## Mo(N(CH3)2)4 adsorbed on Mo(110) precovered with 9.1 C per nm², 1.75 nm² cell
rev-vdW-DF2 results
remark: the surface itself rearranges; the layer rearranges into a lower form than its reference; it may split as it lands; the layer has a lower arrangement that the search missed; may include a further rebuilding of the surface
nearest-neighbour distance from adsorbate Mo to surface Mo: 2.67 Å
nearest-neighbour N_ads–Mo_surf distance: 2.11 Å
longest Mo–N bond in the adsorbed species: 2.13 Å
longest C–N bond in the adsorbed species: 1.48 Å
Mo–C bond length in the adsorbate: 2.62 Å

## Mo(H$_{2}$O)N bound to the (001) face of β-Mo$_{2}$N terminated by both molybdenum and nitrogen
rev-vdW-DF2 results
nearest-neighbour distance from adsorbate Mo to surface Mo: 2.43 Å
nearest-neighbour N_ads–Mo_surf distance: 2.08 Å
Mo–N bond length in the adsorbate: 1.83 Å
Mo–O bond length in the adsorbate: 2.23 Å
O–H bond length in the adsorbate: 0.98 Å